Simulation summary

* hydroxylated monoclinic HfO2(-111), with 2.3 terminal OH and 2.3 bridging OH per nm², surface Hf atom (bonded to 5 O; 1.6 Å below the adsorbate-free surface's top heavy atom) beside the adsorbed product of the step O-H* + (O)2Hf(NEtMe)2* → (O)3Hf(NEtMe)* + HNEtMe (earlier: Hf(NEtMe)4 binds at O-H and loses NEtMe as HNEtMe, then the grafted group loses NEtMe as HNEtMe to another O-H), coverage 0.76 per nm²: r2SCAN+rVV10 (remark: the product may have lower forms) d_min(Hf–O) 1.93 Å, distance from Hf to its farthest bonded O neighbor 2.24 Å